| formula | space group | functional | calculated band gap [eV] | measured |
|---|---|---|---|---|
| cubic Na₂AuH₆ | Fm3̄m | r²SCAN | 0.00 | - |
| HfVF8 | Cccm | HSE | 4.02 | - |
| monoclinic K₂FeI₄ | P2₁/m | r2SCAN+rVV10 | 0.90 | - |
| CuCl | I41/amd | r²SCAN | 1.89 | CuCl (γ): band gap 3.39 eV (0 K, direct) |
| orthorhombic RaCuScSe₂S | Cmcm | HSE | 1.63 | - |
| LiLa(CO3)2 | C2/c | HSE | 6.91 | - |
| TlSbSeS | Pm | HSE | 0.90 | - |
| LiTcO3 | R3c | r²SCAN | 0.00 | - |
| monoclinic Mn₅Se₄Br₂ | C2 | r2SCAN+rVV10 | 2.12 | - |
| orthorhombic NbVMo₂B₄ | Amm2 | r²SCAN | 0.00 | - |
| orthorhombic ThNi₃Pt₂ | Amm2 | r²SCAN | 0.00 | - |
| nepheline (NaAlSiO4) | P63 | DD-r2SCANH | 8.91 | - |